At the DFT-LDA level, Zr3PdAu2Zn3 (space group P-62m, hexagonal) shows a near-Fermi-level density of states (DOS, window half-width ≈ 0.4 eV) of 0.695 states/eV per atom.

At the HSE06 hybrid DFT level, Mg substituting for W in WGe2 (space group I4/mmm) (1 in 9) shows a near-Fermi-level density of states (DOS, window half-width ≈ 0.4 eV) of 0.196 states/eV per atom.